Simulation summary

r2SCAN+rVV10 gives La$_4$SSi$_2$Te [R$\bar{3}$m, #166] a volume per atom of 30.1 Å3/atom.
DFT (r2SCAN) gives C$_4$TaTi$_3$ [R$\bar{3}$m, #166] a mass per unit volume of 7.43 g/cm³, an energy relative to competing phases of 21 meV atom⁻¹, a crystal binding energy relative to isolated atoms of 7.50 eV per atom and an electronic density of states at the Fermi level N(E$_F$) of 0.22 per eV per atom.
DFT (r2SCAN) gives Ni3Sb [Cmcm] an E$_f$ of -0.08 eV per atom. When Ni3Sb (δ, Pmmn) is measured, the formation enthalpy is -75.3 kJ/mol.
r2SCAN+U+rVV10 predicts that the (001) surface of NaNi2ScO6 [Cc] (no spin) has a specific surface energy of 0.54 J/m^2.